Calculated properties

C2 Ge1 Nb4 [Cmcm, no. 63] was studied in DFT-r2SCAN, where its net magnetization equals 0.00 μB per atom. Within linear response in r2SCAN, C2 Ga1 V3 [P6_3/mmc, no. 194] is found to have a total EPC strength of 0.35. Within DFT-r2SCAN, Cu1 N2 Sr2 [I4/mmm, no. 139] is found to have a ρ_calc of 4.83 g/cc, a formation energy with respect to competing phases of 46 meV/atom and a total density of states (TDOS) at EF of 0.48 per eV per atom. Within time-dependent r2SCAN, B4 Cr3 [Immm, no. 71] is found to have an energy of the dominant peak in the electron energy-loss spectrum from time-dependent DFT of 25.2 eV. The (111) surface of B20 manganese monosilicide [P2_13, no. 198] was studied in DFT-r2SCAN, where its surface energy equals 2.07 J/m². Within DFT-HSE06, In2SbP [I-42d] is found to have a calculated bandgap of 0.76 eV. Sc7Ni2Te2 [Imm2] was studied in r2SCAN, for the best-conducting or the mean polarisation (remark: above a zero of ε1 at 0.91 eV that is too damped to count), where its lowest plasmon energy for the most conductive or the average polarisation equals 14.82 eV. As1 S6 Sb3 [Pmn2_1, no. 31] was studied in DD-r2SCANH with spin-orbit coupling, where its calculated bandgap equals 1.53 eV. Sb3 Sc4 Se1 [Cmmm, no. 65] was studied in DFT-r2SCAN, where its atomic volume equals 24.2 Å³ per atom. Mg2Cd3Se5 [I-4m2] was studied in r2SCAN+rVV10, where its ρ_calc equals 4.73 g/cc, its formation energy with respect to competing phases equals 12 meV/atom and its atomisation energy per atom equals 3.13 eV/atom. Within r2SCAN+rVV10, the (0001) surface of 2H-LiNbSe2 is found to have a surface energy of 0.71 J/m². Within DFT-r2SCAN, Ca2Pd2Sn [C2/c] is found to have a rigidity modulus of 25 GPa and an elastic modulus of 65 GPa.